According to r²SCAN with spin-orbit coupling, InSb3Te6 in No. 166 (temperature: 300, doping: 20) has a conductivity mass with 10²⁰ electrons per cm³ at 300 K of 0.28 mₑ, a conductivity mass with 10²⁰ holes per cm³ at 300 K of 0.31 mₑ, a peak power factor with holes at 300 K for 10 fs of 24.3 μW/(cm K²) and a peak power factor with holes at 300 K for 10 fs along the best axis of 29.5 μW/(cm K²).